reaction Rh(CH2CHCHCH)(Cp)* → Rh(Cp)* + CH2CHCHCH* on Rh(100) | r2SCAN+rVV10//rev-vdW-DF2 (remark: the same calculation in rev-vdW-DF2 missed its lab check; an adsorbate's ring lies on the surface, and has nearly left its metal; the barrier may be too low, as DFT didn't follow the whole path) | activation barrier from the adsorbed reactant 0.96 eV
reaction AlH2(acac)* → AlH(acac)* + H* on Al-terminated Ni2Al3(10-11), acac: acetylacetonate | r2SCAN+rVV10//rev-vdW-DF2 (remark: the same calculation in rev-vdW-DF2 missed its lab check; a bond is so stretched that an adsorbate may be little more than its pieces) | activation barrier from the adsorbed reactant 0.48 eV
CH3CH2I* → CH2CH2I* + H* on Ir(111) precovered with 2.9 PF3/nm², 1.03 nm² of surface per periodic cell | rev-vdW-DF2 (remark: this method missed its lab check on clean surfaces' barriers) | activation barrier from the adsorbed reactant 1.06 eV | reverse activation barrier from the separately adsorbed products 0.98 eV | energy of the transition state less that on the clean surface, both relative to the gas 0.78 eV
the reaction Al(CH3)2Cl2* → Al(CH3)Cl2* + CH3* on Al-terminated NiAl(100) | optB88-vdW//rev-vdW-DF2 (remark: the same calculation in rev-vdW-DF2 missed its lab check; the barrier may be too low, as DFT didn't follow the whole path) | activation barrier from the adsorbed reactant 0.21 eV
elementary step CO2* → CO* + O* on the CO-precovered (3.0 per nm²) Si-terminated Mo3Si(110) surface, 1.35 nm² of surface per periodic cell | rev-vdW-DF2 (remark: this method missed its lab check on clean surfaces' barriers) | activation barrier from the adsorbed reactant 0.49 eV | reverse activation barrier from the separately adsorbed products 1.57 eV | energy of the transition state less that on the clean surface, both relative to the gas 0.02 eV
reaction Co(tmeda)Cl2* → Co(CH3N(CH2)CH2CH2N(CH3)CH3)Cl2* + H* on Co/Si-terminated CoSi(100) precovered with 2.6 N(CH3)2 per nm², 1.56 nm² cell, tmeda: tetramethylethylenediamine | rev-vdW-DF2 (remark: this method missed its lab check on clean surfaces' barriers; an adsorbed state may be short-lived; the barrier may be far too high, as the path may not begin at the reactant's lowest pose) | activation barrier from the adsorbed reactant 1.60 eV
surface reaction P(CH3)3* → P(CH3)2* + CH3* on θ-phase CuAl2(101) (Al/Cu termination) | r2SCAN+rVV10//rev-vdW-DF2 (remark: the same calculation in rev-vdW-DF2 missed its lab check) | activation barrier from the adsorbed reactant 1.90 eV | energy of the transition state relative to the gas-phase reactant 0.44 eV
the reaction chd* → cyclo[CH2CHCHCHCHCH]* + H* on Ru(0001) precovered with 7.9 CO per nm², 1.02 nm² cell, chd: 1,3-cyclohexadiene | optB88-vdW//rev-vdW-DF2 (remark: the same calculation in rev-vdW-DF2 missed its lab check on clean surfaces' barriers) | activation barrier from the adsorbed reactant 0.06 eV | energy of the transition state less that on the clean surface, both relative to the gas 0.88 eV
the reaction Si3H8* → SiH3SiHSiH3* + H* on Si-terminated IrSi(011) (axes b < a < c) precovered with 4.4 PF3 per nm², 1.57 nm² cell | rev-vdW-DF2 (remark: this method missed its lab check on clean surfaces' barriers) | activation barrier from the adsorbed reactant 1.19 eV | energy of the transition state relative to the gas-phase reactant 0.80 eV
SiH2I2* dissociating to SiHI2* + H* on Ni/Si-terminated NiSi(111) at 1.9 acac/nm², 1.54 nm² cell, acac: acetylacetonate | r2SCAN+rVV10//rev-vdW-DF2 (remark: the same calculation in rev-vdW-DF2 missed its lab check on clean surfaces' barriers; a lower path may have been missed; the saddle is mainly another motion than the bond's breaking) | activation barrier from the adsorbed reactant 0.11 eV | reverse activation barrier from the separately adsorbed products 1.36 eV | energy of the transition state relative to the gas-phase reactant -0.56 eV
reaction Ti(CH3CH(CH2)O)(CH3CH(CH3)O)3* → Ti(CH3CH(CH3)O)3* + CH3CH(CH2)O* on Si/Ti-terminated Ti5Si3(0001) | optB88-vdW//rev-vdW-DF2 (remark: the same calculation in rev-vdW-DF2 missed its lab check; the program warned about an electronic state; the barrier may be too low, as DFT didn't follow the whole path) | activation barrier from the adsorbed reactant 0.32 eV
MoSi2(110) surface step CH3OH(a) → CH3O(a) + H(a) (tetragonal phase, Mo/Si-terminated) | RPBE//rev-vdW-DF2 | activation barrier from the adsorbed reactant 1.02 eV | energy of the transition state relative to the gas-phase reactant 0.74 eV
the reaction C2H5* → CH3CH* + H* on Hf/N-terminated HfN(100) | r2SCAN+rVV10//rev-vdW-DF2 (remark: the same calculation in rev-vdW-DF2 missed its lab check) | activation barrier from the adsorbed reactant 1.49 eV
reaction N2H4* → 2 NH2* on Mo(110) precovered with 1.1 PhMe per nm², 1.75 nm² of surface per periodic cell | optB88-vdW//rev-vdW-DF2 (remark: the same calculation in rev-vdW-DF2 missed its lab check on clean surfaces' barriers) | activation barrier from the adsorbed reactant 0.23 eV | reverse activation barrier from the separately adsorbed products 2.99 eV
Nb(CH3)3Cl2* dissociation to Nb(CH3)3Cl* + Cl* over Si-precovered, Si-terminated NbSi2(10-12) (13.7 adatoms/nm²), 1.53 nm² of surface per periodic cell | rev-vdW-DF2 (remark: this method missed its lab check on clean surfaces' barriers; an adsorbed state may be short-lived; a ligand has nearly left the adsorbed molecule; the layer has a lower arrangement that the search missed; the barrier may be too high, as the path starts above the reactants' lowest state) | activation barrier from the adsorbed reactant 0.74 eV
dissociation of adsorbed Al(CH3)3 into adsorbed Al(CH3)2 and CH3 on the Al/Co-terminated CoAl(110) surface already bearing 6.6 CH3 per nm², 0.91 nm² of surface per periodic cell | r2SCAN+rVV10//rev-vdW-DF2 (remark: the same calculation in rev-vdW-DF2 missed its lab check on clean surfaces' barriers; the layer rearranges into a higher form than its reference, and a lower one may exist; only an estimate, as no saddle converged; the slab's lower magnetic state isn't used; DFT didn't follow the whole path) | activation barrier from the adsorbed reactant 1.45 eV | energy of the transition state relative to the gas-phase reactant 0.89 eV
MoF6* → MoF5* + F* on the Si-terminated Mo5Si3(110) surface | r2SCAN+rVV10//rev-vdW-DF2 (remark: the same calculation in rev-vdW-DF2 missed its lab check; the saddle is mainly another motion than the bond's breaking; further bonds break past the saddle) | activation barrier from the adsorbed reactant 0.57 eV | energy of the transition state relative to the gas-phase reactant -1.68 eV
reaction Co(tmeda)Cl2* → CoCl2* + tmeda* on Si-terminated CoSi2(111) precovered with 6.1 I per nm², 1.49 nm² cell, tmeda: tetramethylethylenediamine | rev-vdW-DF2 (remark: this method missed its lab check on clean surfaces' barriers; an adsorbed state may be short-lived; the layer rearranges into a higher form than its reference, and a lower one may exist; the search may have missed a lower arrangement of the layer; getting through the layer probably has a higher barrier) | activation barrier from the adsorbed reactant 0.22 eV
reaction Ni(Cp)* → Ni(cyclo[CCHCHCHCH])* + H* on Si-terminated NiSi2(111) precovered with 15.6 Ni per nm², 1.15 nm² of surface per periodic cell | r2SCAN+rVV10//rev-vdW-DF2 (remark: the same calculation in rev-vdW-DF2 missed its lab check on clean surfaces' barriers) | activation barrier from the adsorbed reactant 0.91 eV | reverse activation barrier from the separately adsorbed products 0.16 eV
the reaction AlH(CH3)2* → Al(CH3)2* + H* on Al-terminated γ-TiAl(110) precovered with 7.3 I per nm², 1.37 nm² cell | RPBE//rev-vdW-DF2 (remark: the surface itself rearranges; the layer rearranges into a lower form than its reference; an adsorbed state may be short-lived; the layer has a lower arrangement that the search missed; counts from the reactant's rearranged layer; the search may have missed a lower arrangement of the layer; may include a further rebuilding of the surface; the barrier may be too low, as DFT didn't follow the whole path) | activation barrier from the adsorbed reactant 0.33 eV | reverse activation barrier from the separately adsorbed products 1.23 eV
reaction Ru(C6H6)(chd)* → Ru(chd)* + C6H6* on Al-terminated RuAl(100) precovered with 6.2 CH3 per nm², 1.61 nm² cell, chd: 1,3-cyclohexadiene | rev-vdW-DF2 (remark: this method missed its lab check on clean surfaces' barriers) | activation barrier from the adsorbed reactant 1.79 eV | energy of the transition state relative to the gas-phase reactant 1.01 eV
surface reaction CH2CHCC_ads → CHCHCC_ads + H_ads on C54-type TiSi2(131) terminated by both Si and Ti atoms (axis convention a < b < c) | optB88-vdW//rev-vdW-DF2 (remark: the same calculation in rev-vdW-DF2 missed its lab check) | activation barrier from the adsorbed reactant 0.70 eV
the reaction Sc(Me-amd)3* → Sc(Me-amd)2* + Me-amd* on Al/Sc-terminated Al3Sc(111) precovered with 2.0 Me-amd per nm², 2.03 nm² cell, Me-amd: N,N'-dimethylacetamidinate | r2SCAN+rVV10//rev-vdW-DF2 (remark: the same calculation in rev-vdW-DF2 missed its lab check on clean surfaces' barriers; the layer rearranges into a higher form than its reference, and a lower one may exist) | activation barrier from the adsorbed reactant 1.16 eV
F loss from SiFCH3* to give SiCH3* and F* on the Si-terminated (210) facet of HfSi (axis convention b < c < a) | RPBE//rev-vdW-DF2 | activation barrier from the adsorbed reactant 0.11 eV